Bi2Ni4Zr3Sb2 in I-42m / r²SCAN / isochoric specific heat at 298 K 0.221 J/(g K)
PrOI in P4/nmm / r²SCAN+rVV10 / isochoric specific heat at 298 K 0.235 J/(g K)
InMg2PN4 in Pmn21 / r²SCAN / isochoric specific heat at 298 K 0.526 J/(g K)
TlF in Pbcm / r²SCAN+rVV10 / isochoric specific heat at 298 K 0.215 J/(g K)
Cu3TeS3Cl in R3m / r²SCAN / isochoric specific heat at 298 K 0.413 J/(g K)
IrInF6 in C2/m / r²SCAN+rVV10 / isochoric specific heat at 298 K 0.390 J/(g K)
CuKF3 in P4/mbm / r²SCAN / isochoric specific heat at 298 K 0.697 J/(g K)
Al2SrSb2O7 in R32 / r²SCAN / isochoric specific heat at 298 K 0.443 J/(g K)
BaCa2Zr2O7 in Imm2 / r²SCAN / isochoric specific heat at 298 K 0.476 J/(g K)
YF3 in P63/m / r²SCAN / isochoric specific heat at 298 K 0.581 J/(g K)
CuLaOS in P4/nmm / r²SCAN / isochoric specific heat at 298 K 0.358 J/(g K)
V2HfCaO8 in I-4m2 / r²SCAN / isochoric specific heat at 298 K 0.488 J/(g K)